YScSi2O7 (#5) / DFT-PBE / elastic Debye temperature: 598.4 K
InLiO (#123), (110)-oriented surface, 10.4 Å thick / DFT-PBE / density of states within about 0.2 eV of the Fermi level: 0.181 states/eV per atom
PdFe3 (#225), (110)-oriented surface, 8.3 Å thick / DFT-PBEsol / surface energy: 2.16 J/m2
NbW3Se3S5 (Pm) / r2SCAN+D3(BJ) / mean distance from Se to its 3 nearest neighbours: 2.593 Å / mean distance from S to its 3 nearest neighbours: 2.439 Å
BiGaO3 (R3c), (11-20) surface, 5.5 Å film / DFT-PBEsol / computed smallest direct gap: 2.543 eV
trigonal Te, (0001)-oriented surface, 9.9 Å thick / PBE+D3(BJ) / computed band gap: 0.00 eV [observed: bulk Te (P3121): band gap 0.32 eV (300 K, direct)]
rock-salt BaSe, (001)-oriented surface, 6.6 Å thick / PBEsol+SOC / ionization potential: 4.06 eV [observed: BaSe (cubic, Fm-3m): ionisation energy 4.7 eV (298 K, photoelectric threshold)]
WMoSTe3 (#156), V_Te (q = 0) center (site 3 of 3), pure-element reservoirs, 24-atom supercell / DFT-PBE (remark: doubtful: it includes the strain energy of another functional's geometry) / formation energy: 2.09 eV